DFT results

crystal & system & theory & remark & core-level Ir 4f7/2 binding energy (from the Fermi level, calibrated to one measured line) [eV] & core-level Ir 4f7/2 binding-energy shift (relative to the substrate's own line) [eV] & initial-state part of the Ir 4f7/2 shift (relative to the substrate's own line) [eV] & final-state (screening) part of the Ir 4f7/2 shift (relative to the substrate's own line) [eV] \\
\hline
bare Ir(111) slab & surface Ir atom (bonded to 9 Ir, and to S of the adsorbate; 0.1 Å above the adsorbate-free surface's top heavy atom) beside intact adsorbed H2S, coverage 0.98 × 10¹⁴ cm⁻² & r2SCAN ΔSCF on r2SCAN+rVV10 geometries & at best metastable, as a reacted form is lower & 60.69 & -0.12 & -0.28 & 0.16 \\